Calculated properties

Task: estimate the r2SCAN result for a neutral Zr-on-Ir antisite (14-fold site) in ZrIr (P21/m, #11) (cell size N_atoms = 32).
Answer: density of states within about 0.4 eV of the Fermi level 0.575 states/eV per atom

Task: estimate the HSEsol result for the (10-10) surface plane of Ni2AuIn (P6mm, #183) (thickness t = 5.8 Å).
Answer: calculated band gap 0.00 eV

Q: What does PET-OMat-S (machine-learned potential) give for the (110) surface plane of Fe2GeSi (P4/mmm, #123) (thickness t = 9.9 Å)?
A: The surface energy is 1.16 J/m².

Q: What does OFR2 give for Lu4HfN4 (I4/m, #87)?
A: The density of states within about 0.4 eV of the Fermi level is 0.343 states/eV per atom.

Q: What does r²SCAN+rVV10 give for a sheet of PbSnTe2 (Amm2) (2 layers)?
A: The mean electron mass is 0.12 electron masses.

Q: What does PBEsol give for Si-site As in Ge11Si (C2, #5) (1 in every 4 substituted) (remark: doubtful)?
A: The substitution energy is 0.23 eV.

Task: estimate the PBEsol result for P substituting for S in YAsS (Pnma) (1 in 16).
Answer: largest spin moment on one atom 0.339 μB

Task: estimate the r²SCAN-L result for Ge-site Mn in Ni2GeO4 (Fd-3m, #227) (1 in every 8 substituted).
Answer: net spin moment of the cell 33 μB and largest spin moment on one atom 1.606 μB

Task: estimate the WC result for Cd2SnGeAs4 (P-42m, #111).
Answer: density of states within about 0.4 eV of the Fermi level 0.198 states/eV per atom

Q: What does r2SCAN give for Ta-site vanadium (site 4 of 4) in Ta4MoS10 (R3m, #160) (8.33% V substitution) (remark: doubtful)?
A: The density of states within about 0.4 eV of the Fermi level is 0.424 states/eV per atom, the spin polarisation near the Fermi level is -4.37 % and the net spin moment of the cell is 2.899 μB.

Task: estimate the HISS result for the (0001) surface plane of Ta3Mo4 (R-3m, #166) (thickness t = 6.5 Å).
Answer: work function 3.64 eV

Task: estimate the r2SCAN result for a sheet of Co2NiTe6 (P-31m) (1 layer).
Answer: work function 5.06 eV

Task: estimate the PBEsol result for the (001) surface plane of Ag3Al (C2/c, #15) (thickness t = 4.7 Å).
Answer: surface energy 0.98 J/m²

Q: What does r2SCAN give for the (110) surface of Nb2Rh2InSb (I-42d) (4.3 Å film)?
A: The surface energy is 1.81 J/m².

Q: What does PBEsol give for a neutral As vacancy (site 4 of 6) in In2Ga5As6Sb (Cm) (42-atom cell, from the pure elements) (remark: doubtful)?
A: The defect formation energy is 2.83 eV.

Task: estimate the r²SCAN+rVV10 result for a neutral Al-on-Pd antisite in Sr2PdAl (R3m) (28-atom cell) (remark: doubtful).
Answer: density of states within about 0.4 eV of the Fermi level 0.798 states/eV per atom